Y2MgRu2 (Immm) was studied in r²SCAN, where its plasma frequency equals 3.52 eV, its rms Fermi velocity equals 3.86 ×10⁵ m/s, its resistivity times mean free path equals 16.5 ×10⁻¹⁶ Ω m², its lowest plasma frequency equals 2.89 eV, its highest plasma frequency equals 4.45 eV and its resistivity times mean free path along best axis equals 11.0 ×10⁻¹⁶ Ω m². monoclinic Zr2Ti4Zn3C3 (C2/c, monoclinic) was studied in r²SCAN, where its plasma frequency equals 2.42 eV, its rms Fermi velocity equals 2.41 ×10⁵ m/s, its resistivity times mean free path equals 23.3 ×10⁻¹⁶ Ω m², its lowest plasma frequency equals 1.50 eV, its highest plasma frequency equals 2.82 eV and its resistivity times mean free path along best axis equals 18.3 ×10⁻¹⁶ Ω m². Within r²SCAN, tetragonal Sr2Au3Zn4Bi (P-4m2, tetragonal) is found to have a plasma frequency of 3.93 eV, a rms Fermi velocity of 6.01 ×10⁵ m/s, a resistivity times mean free path of 22.1 ×10⁻¹⁶ Ω m², a lowest plasma frequency of 1.63 eV, a highest plasma frequency of 4.68 eV and a resistivity times mean free path along best axis of 15.9 ×10⁻¹⁶ Ω m². Within r²SCAN, BaRhPdSb2 (P4/nmm) is found to have a plasma frequency of 3.89 eV, a rms Fermi velocity of 4.79 ×10⁵ m/s, a resistivity times mean free path of 16.5 ×10⁻¹⁶ Ω m², a lowest plasma frequency of 1.13 eV, a highest plasma frequency of 4.70 eV and a resistivity times mean free path along best axis of 11.4 ×10⁻¹⁶ Ω m².